Simulation summary

crystal  case  functional  remark  result
antipolar orthorhombic (Pbca) HfO2 with In on 12.5% of the cation sites and compensating vacancies on 3.12% of the O sites  stress-free, one quasi-random Hf28In4O62 cell  HSE06 on r²SCAN+rVV10 geometries  not checked against measurements  calculated band gap (counting any defect levels) 5.10 eV
P21/c monoclinic phase of ZrO2 with Sm dopants at 12.5% of cation sites and charge-neutralizing O vacancies at 3.12% of sites  0 GPa, Zr28Sm4O62 quasirandom supercell, single configuration  DFT-LDA  not checked against measurements; 4f levels left out  calculated band gap (counting any defect levels) 3.52 eV
antipolar orthorhombic (Pbca) ZrO2 with Ge on 12.5% of the cation sites, with the dopants filling adjacent cation planes in turn, normal to the polar phase's b axis  stress-free, Zr28Ge4O64 cell  r²SCAN+rVV10  not checked against measurements  calculated band gap (counting any defect levels) 4.01 eV
layered hexagonal phase of GaN with an yttrium cation fraction of 33.3%, constrained to stay flat  film constrained in plane to the (0001) net of the wurtzite phase, equibiaxial strain +2%, alloy modeled by one Ga32Y16N48 SQS  HSE06 on r²SCAN+rVV10 geometries  this method missed its lab check  calculated band gap (counting any defect levels) 2.43 eV
Zn and Zr co-doped wurtzite AlN (4.17% and 4.17% of cation sites, respectively)  zero stress, single Al44Zn2Zr2N48 SQS, homogeneous polarization switching via the nonpolar h-BN-like phase  HSE06 on r²SCAN+rVV10 geometries  -  calculated band gap (at the transition state) 3.92 eV
charge-compensated Y-doped tetragonal Hf0.5Zr0.5O2 (P42/nmc) with Y on 6.25% of cation sites and vacancies on 1.56% of O sites  epitaxially strained to the (001) plane of the polar phase at -1% biaxial strain, in its own lowest-energy orientation, single Hf15Zr15Y2O63 SQS  r2SCAN meta-GGA  not checked against measurements  calculated band gap (counting any defect levels) 4.68 eV
Ti-substituted HfO2 (monoclinic, P21/c) with a Ti cation fraction of 25%  0 GPa, Hf24Ti8O64 quasirandom supercell, single configuration  HSE06 hybrid DFT  not checked against measurements  calculated band gap (counting any defect levels) 4.45 eV
α-In2Se3-like In2S3 homobilayer in AcBbA BcCaB registry (bottom layer tetrahedral side up, top layer tetrahedral side down)  atomic planes listed from the bottom, A/B/C for anions and a/b/c for cations  DFT-LDA  not checked against measurements; a layer's own planes slip at some shifts, so it may keep its form only by symmetry  calculated band gap 0.92 eV
charge-compensated Gd-doped tetragonal HfO2 (P42/nmc) with Gd on 12.5% of cation sites and vacancies on 3.12% of O sites  0 GPa, Hf28Gd4O62 quasirandom supercell, single configuration  HSE06 hybrid DFT  not checked against measurements; the tetragonal cell is distorted, and is tetragonal only on average; 4f levels left out  calculated band gap (counting any defect levels) 5.94 eV
rutile-structured TiO2 with Sc-for-Ti and F-for-O substitutions (1 and 1, respectively, per 16-f.u. supercell)  space group Cm, lowest-energy configuration sampled, fully relaxed at zero pressure  DD-PBE0 on r²SCAN+rVV10 geometries  not checked against measurements  calculated band gap 3.15 eV
charge-compensated Co-doped tetragonal ZrO2 (P42/nmc) with Co on 3.12% of cation sites and vacancies on 1.56% of O sites  0 GPa, Zr31CoO63 quasirandom supercell, single configuration  HSE06 hybrid DFT  not checked against measurements  calculated band gap (counting any defect levels) 4.63 eV
wz-Al0.67Sc0.33N with a cation-site Ga concentration of 50%  0 GPa, Ga24Sc16Al8N48 quasirandom supercell, single configuration  HSE06 on r²SCAN+rVV10 geometries  this method missed its lab check  calculated band gap (counting any defect levels) 4.02 eV
ilmenite-type NaNbO3  stress-free, space group R-3  HSE06 on r²SCAN+rVV10 geometries  not checked against measurements; the ilmenite-type cell's phonons weren't tested  calculated band gap 5.68 eV
rock salt Zn0.67Mg0.33O with uncompensated vacancies on 2.08% of the O sites  0 GPa, Zn32Mg16O47 quasirandom supercell, single configuration  r2SCAN meta-GGA  the same calculation in HSE06 missed its lab check  calculated band gap (counting any defect levels) 1.74 eV
layered hexagonal (held flat) Al0.67Sc0.33N with Ga on 16.7% of the cation sites  clamped to the wurtzite phase's (0001) plane at +3% biaxial strain, one quasi-random Al24Sc16Ga8N48 cell  DFT-LDA  the same calculation in HSE06 missed its lab check  calculated band gap (counting any defect levels) 1.49 eV
La–Y co-doped polar o-phase Hf0.5Zr0.5O2 (Pca2_1) with La on 3.12% and Y on 3.12% of cation sites, compensated by vacancies on 1.56% of O sites  0 GPa, Hf15Zr15LaYO63 quasirandom supercell, single configuration  HSE06 on r²SCAN+rVV10 geometries  not checked against measurements  calculated band gap (counting any defect levels) 4.93 eV
antipolar orthorhombic (Pbca) ZrO2 with Sb on 6.25% of the cation sites and compensating vacancies on 1.56% of the O sites  stress-free, one quasi-random Zr30Sb2O63 cell  r²SCAN+rVV10  not checked against measurements  calculated band gap (counting any defect levels) 2.34 eV
Ca/Ti co-doped rocksalt AlN with 4.17% Ca and 4.17% Ti on the cation sites  0 GPa, Al44Ca2Ti2N48 quasirandom supercell, single configuration  DFT (PBEsol)  the same calculation in HSE06 missed its lab check  calculated band gap (counting any defect levels) 1.59 eV
Zn and Zr co-doped wurtzite GaN (8.33% and 8.33% of cation sites, respectively)  (0001) epitaxial film, 0% biaxial strain, alloy modeled by one Ga40Zn4Zr4N48 SQS  r2SCAN meta-GGA  the same calculation in HSE06 missed its lab check  calculated band gap (counting any defect levels) 2.06 eV
HfO2 with the tetragonal P42/nmc structure  in-plane lattice fixed to the polar phase's (011) plane at -1% biaxial strain, most stable orientation of this phase  r2SCAN meta-GGA  not checked against measurements; the tetragonal cell is distorted, and is tetragonal only on average  calculated band gap 4.66 eV
anatase TiO2 with 1 Er for Ti and 1 interstitial H in 8 formula units  lowest arrangement found, stress-free, space group Cm  HSE06 on r²SCAN+rVV10 geometries  not checked against measurements; 4f levels left out  calculated band gap 3.75 eV
Pbca ZrO2 doped with 6.25% Si on the cation sublattice plus 3.12% uncompensated vacancies on the O sublattice  0 GPa, Zr30Si2O62 quasirandom supercell, single configuration  DFT-LDA  not checked against measurements  calculated band gap (counting any defect levels) 1.04 eV
(21-30) 180° domain wall in wurtzite MgS  kinked IDB*, kink spacing 2½ cells, migrating by kink motion  r²SCAN+rVV10  not checked against measurements; small changes of the gap are unreliable  calculated band gap (of a single domain, on the supercell's k-mesh) 4.12 eV; calculated band gap (with the walls, on the supercell's k-mesh) 4.06 eV; ΔEv (relative to single domain) 0.07 eV; conduction band edge relative to a single domain's 0.01 eV
layered hexagonal (held flat) AlN with Gd on 4.17% of the cation sites  stress-free, one quasi-random Al46Gd2N48 cell  DFT (PBEsol)  the same calculation in HSE06 missed its lab check; 4f levels left out  calculated band gap (counting any defect levels) 3.01 eV